When a lone W adatom on 3% biaxially compressed Ru(0001) is calculated with RPBE (remark: the same calculation in r2SCAN+rVV10 missed its lab check on metal adatoms), the adsorption energy referenced to the isolated gas-phase atom (negative if bound) is -6.061 eV.
When a single Pd adatom on the Pt(110) surface is calculated with RPBE (remark: the same calculation in r2SCAN+rVV10 missed its lab check on metal adatoms), the adsorption energy referenced to the isolated gas-phase atom (negative if bound) is -3.243 eV.
We ran PBEsol on an isolated Cu adatom on a pseudomorphic Ir monolayer on Rh(111) (remark: the same calculation in r2SCAN+rVV10 missed its lab check on metal adatoms; the added element's arrangement is assumed) and found that its adsorption energy referenced to the isolated gas-phase atom (negative if bound) is -3.542 eV.
We ran rev-vdW-DF2 on a single Cu adatom on bare RuAl(110) (remark: the same calculation in r2SCAN+rVV10 missed its lab check on metal adatoms) and found that its adsorption energy referenced to the isolated gas-phase atom (negative if bound) is -3.158 eV.